First-principles data

Compound	Space group	Theory	Theoretical lowest direct energy gap at the G0W0 level including spin–orbit interaction [eV]	Theoretical ΔEg (direct minus fundamental, SOC-corrected G0W0) [eV]
α-GaN	-	G0W0@r2SCAN (with r2SCAN's spin-orbit coupling added)	3.50	0.00
ZnIn2SnO6	Ibca	G0W0@r2SCAN (with r2SCAN's spin-orbit coupling added)	2.98	0.00
SrWN3	C2/c	G0W0@r2SCAN (with r2SCAN's spin-orbit coupling added)	2.56	0.16
monoclinic Li2Ga2TeSe3	C2	G0W0@r2SCAN (with r2SCAN's spin-orbit coupling added)	3.36	0.00
ZnBeTe2	P-4m2	G0W0@r2SCAN (with r2SCAN's spin-orbit coupling added)	2.98	0.26
monoclinic BiScSe3	P2_1/m	G0W0@r2SCAN (with r2SCAN's spin-orbit coupling added)	1.72	0.49
orthorhombic Ga5Sb3Te3	Pmm2	G0W0@r2SCAN (with r2SCAN's spin-orbit coupling added)	0.95	0.10
tetragonal Hf3SiO8	I-42m	G0W0@r2SCAN (with r2SCAN's spin-orbit coupling added)	7.16	0.26
monoclinic NaBiCl4	P2/c	G0W0@r2SCAN (with r2SCAN's spin-orbit coupling added)	4.79	0.28
orthorhombic Ga2AlN3	Imm2	G0W0@r2SCAN (with r2SCAN's spin-orbit coupling added)	4.19	0.00
rhombohedral Mg3Ga2Se6	R3	G0W0@r2SCAN (with r2SCAN's spin-orbit coupling added)	3.00	0.00
tetragonal Ba3Zr2O7	I4/mmm	G0W0@r2SCAN (with r2SCAN's spin-orbit coupling added)	5.40	0.18
C3S2	Cmce	G0W0@r2SCAN	3.63	0.07
tetragonal Ga2GeTe	I-42d	G0W0@r2SCAN (with r2SCAN's spin-orbit coupling added)	0.90	0.00
monoclinic Al5As3Se3	Cm	G0W0@r2SCAN (with r2SCAN's spin-orbit coupling added)	2.66	0.00
monoclinic Cs2(SH)I	P2_1/m	G0W0@r2SCAN (with r2SCAN's spin-orbit coupling added)	5.93	0.00
hexagonal WN2	P6_422	G0W0@r2SCAN (with r2SCAN's spin-orbit coupling added)	1.68	0.09
AlTaO4	Pbcn	G0W0@r2SCAN (with r2SCAN's spin-orbit coupling added)	5.64	0.13
trigonal Ca4Bi2O9	P-3c1	G0W0@r2SCAN (with r2SCAN's spin-orbit coupling added)	3.69	0.07
Cs2PtSe2	Immm	G0W0@r2SCAN (with r2SCAN's spin-orbit coupling added)	2.78	0.45
AgIn2AsS2	Cc	G0W0@r2SCAN (with r2SCAN's spin-orbit coupling added)	0.96	0.00
monoclinic MgBe2Te3	Cc	G0W0@r2SCAN (with r2SCAN's spin-orbit coupling added)	3.66	0.56
monoclinic Pb2Mg(BO3)2	C2/m	G0W0@r2SCAN (with r2SCAN's spin-orbit coupling added)	4.46	0.37
Mg2InPN4	Pmn21	G0W0@r2SCAN (with r2SCAN's spin-orbit coupling added)	3.66	0.03
monoclinic Ag2MgSiS4	Pc	G0W0@r2SCAN (with r2SCAN's spin-orbit coupling added)	3.54	0.12
orthorhombic SrIn2Te2Se2	F222	G0W0@r2SCAN (with r2SCAN's spin-orbit coupling added)	2.74	0.37
monoclinic CaV2O6	C2/m	G0W0@r2SCAN	5.20	0.06
orthorhombic Cd2ZnS3	Cmc2_1	G0W0@r2SCAN (with r2SCAN's spin-orbit coupling added)	2.75	0.00
monoclinic InNbO4	C2/m	G0W0@r2SCAN (with r2SCAN's spin-orbit coupling added)	5.86	0.31
orthorhombic TaSbO4	Pbcn	G0W0@r2SCAN (with r2SCAN's spin-orbit coupling added)	3.72	0.13
tetragonal Cd2SiTe4	I-4	G0W0@r2SCAN (with r2SCAN's spin-orbit coupling added)	1.85	0.00
cubic ordered Ga0.25Al0.75Sb	P-43m	G0W0@r2SCAN (with r2SCAN's spin-orbit coupling added)	1.31	0.23